r2SCAN meta-GGA gives a Rh_{V} center in paramontroseite vanadium dioxide (site fraction 1/8) a substitution energy of 4.70 eV.

DFT (PBEsol) predicts that a Zn_{Ag} center (5-fold site) in La-Ag-In-Al compound La2Ag3InAl4 [P-4m2, No. 115] (site fraction 1/12) has a substitution energy of -0.15 eV.

r2SCAN meta-GGA predicts that a Hg_{In} center in Li2AgInCl6 (lithium silver indium chloride) [R3, No. 146] (site fraction 1/4) has a substitution energy of 3.32 eV.

DFT (PBEsol) gives an Au_{Y} center (site 1 of 2) in cubic yttria (site fraction 1/16) a substitution energy of 10.52 eV.

MACE-MPA-0 (machine-learned potential) predicts that a Pb_{In} center (3-fold site) in Ba-In compound Ba3In5 [P63/mmc, No. 194] (site fraction 1/20) has a substitution energy of -0.15 eV.

DFT-LDA gives an Ir_{Au} center in face-centered cubic gold (site fraction 1/27) (remark: doubtful: it includes the strain energy of another functional's geometry) a substitution energy of 1.14 eV.

DFT (PBEsol) gives Cd substituting for Au in BaAuGe [P213] (1 in 8) a substitution energy of 0.84 eV.

DFT (PBEsol) predicts that a Sb_{Si} center in tribarium silicate [P-43m, No. 215] (site fraction 1/4) has a substitution energy of 6.63 eV.